Q: What does rev-vdW-DF2//r²SCAN+rVV10 give for the etch step (*N)2(*NH)SiBr + HCl(g) → (*N)2SiBrCl···*NH2 (HCl adding across the Si-N back bond (to *NH)) on (0001) surface of β-Si3N4 terminated by NH2 (6.0 nm⁻²) and NH (6.0 nm⁻²) (supercell cross-section 1.50 nm²) (remark: not checked against measurements; other bonds change too)?
A: The reaction energy (from the separated reactants to the product) is -0.46 eV.

Task: estimate the r²SCAN on HSE06 geometries result for Hf on Y's site next to N on O's site in cubic Y2O3 (space group Ia-3) (charge -1, spin 1/2, on the Y site with 6 O at a mean 2.28 Å, about C1 symmetry, nucleus: Y with 6 O at 2.25 to 2.38 Å, 3.8 Å from the atom with the most spin).
Answer: net spin on the atom (in its Voronoi cell) 0.125 electrons

Task: estimate the rev-vdW-DF2 result for the band of the bend of OH bonded to Ga (one mode per cell) at the reacting site after the step Ga-O-H* + HfCl4 → Ga-O-HfCl3* + HCl (earlier: GaMe3 binds at O-H and loses Me as CH4, then H2O replaces the grafted group's Me with OH, releasing CH4 (twice)) on low-cristobalite SiO2(101) (single-silanol coverage: 4.9 nm⁻²) (supercell cross-section 1.6 nm²) (remark: not checked against measurements; the product may have lower forms).
Answer: infrared intensity (per cell, field normal to the surface) 0.4 km/mol

Task: estimate the HSE06 on r²SCAN geometries result for a Ga atom (neighbours O at 1.81, 1.84 and 1.92 Å; H at 1.57 Å; nearest metal Zn at 3.03 Å; 1.57 Å from the defect) at an O vacancy with one H 2.4 Å away (charge 0; as H on metal; the missing O was bonded to 1 In and 2 Ga; the metals nearest to the vacant site are In at 1.8 Å, In at 2.4 Å, Ga at 2.6 Å, Zn at 3.0 Å and Ga at 3.5 Å) in amorphous In-Ga-Zn oxide (In:Ga:Zn = 2:1:1) (remark: a learned potential made the glass; this form is never the stable one in HSE06).
Answer: net s spin on the atom (in its PAW sphere) 0.002 electrons, net p spin on the atom (in its PAW sphere) 0.005 electrons and net d spin on the atom (in its PAW sphere) 0.002 electrons

Task: estimate the rev-vdW-DF2 result for Ni substitution at W paired with a neighbouring H adatom, free-standing 2D 2H-WSe2 (remark: such values missed their lab check).
Answer: transition level above valence band (-1/-2) 2.16 eV, transition level below conduction band (-1/-2) -0.57 eV and transition level relative to the vacuum level (-1/-2) -3.15 eV

Task: estimate the harmonic transition-state theory on rev-vdW-DF2 result for RhH(CO)4* dissociation into RhH(CO)3* and CO* on O-precovered Rh(111) (7.9 O/nm²) (cell cross-section 1.01 nm^2) (remark: this method missed its lab check on clean surfaces' barriers; a ligand is bound by another atom than usual; the layer rearranges into a higher form than its reference, and a lower one may exist; an adsorbed state may be short-lived; it may split as it lands; the search may have missed a lower arrangement of the layer; no saddle, and the path may rise further; may be too fast, as any rise to the separated fragments isn't counted).
Answer: log10 of the forward rate constant in s⁻¹ (200 °C) 11.2, log10 of the forward rate constant in s⁻¹ (300 °C) 11.6 and log10 of the forward rate constant in s⁻¹ (400 °C) 11.9

Q: What does ωB97X-D3(BJ) give for the reactant complex of the gas-phase abstraction Ru(cymene)(chd) + CH3 → Ru(cyclo[C(CH(CH2)(CH3))CHCHC(CH3)CHCH])(chd) + CH4 (doublet; chd: 1,3-cyclohexadiene, cymene: p-cymene)?
A: The C-H distance (bond that the reaction breaks) is 1.10 Å, the C-H Mayer bond order (bond that the reaction breaks) is 0.96, the C-H distance (bond that the reaction forms) is 3.82 Å and the C-H Mayer bond order (bond that the reaction forms) is 0.00.

Task: estimate the optB88-vdW//rev-vdW-DF2 result for the elementary step CH3CH(CH3)OH* → CH3C(CH3)OH* + H* on O-covered Ru(0001) with 9.8 preadsorbed O atoms per nm² (cell cross-section 1.02 nm^2) (remark: the same calculation in rev-vdW-DF2 missed its lab check on clean surfaces' barriers; the barrier may be too high, as the path starts above the reactants' lowest state; the barrier may be too low, as DFT didn't follow the whole path).
Answer: activation barrier from the adsorbed reactant 1.68 eV and energy of the transition state relative to the gas-phase reactant 0.35 eV